Cu2HgSiS4 (I-42m), temperature: 300
functional: r2SCAN
max. principal κ_L (300 K, BTE, r2SCAN): 1.95 W/mK
directionally averaged lattice thermal conductivity κ_l at 300 K for a monoisotopic composition (Peierls–Boltzmann equation, r2SCAN): 1.65 W/mK
proportion of heat-carrying phonon scattering due to four-phonon interactions in an r2SCAN BTE calculation at 300 K: 31.4 %
Λ_50 at 300 K (phonon BTE, r2SCAN): 55.6 nm
κ_lat along the a axis at 300 K from the phonon Boltzmann equation in r2SCAN: 1.95 W/mK
r2SCAN lattice thermal conductivity κ_L in the b direction at 300 K from the phonon Boltzmann equation: 1.95 W/mK

Ti₅Nb₃ (1 1 0) (No. 123)
functional: r2SCAN
E_vac − E_F: 4.3 eV

Tm2Te5 (Cmcm), (010) surface
functional: r2SCAN+rVV10
E_vac − E_F: 4.9 eV

Hg₃TeS₂ (No. 43)
functional: r2SCAN+rVV10
enthalpy of formation: -0.2 eV per atom